| crystal | space group | system | method | remark | E_site at d = 0.4 Å from the fault center (hexagonal layer) [eV] | E_site at d = 2.9 Å from the fault center (hexagonal layer) [eV] | E_seg (cubic stacking, 3.7 Å from the fault midplane) [eV] | E_seg (cubic stacking, 10.3 Å from the fault midplane) [eV] |
|---|---|---|---|---|---|---|---|---|
| germanium | Fd-3m, cubic | boron replacing germanium at the intrinsic stacking fault on the (111) plane, q = 0, with its own carrier (heavy-doping limit), referenced to the same site in the bulk | r2SCAN (VASP) | not checked against measurements | 0.045 | 0.038 | -0.010 | -0.002 |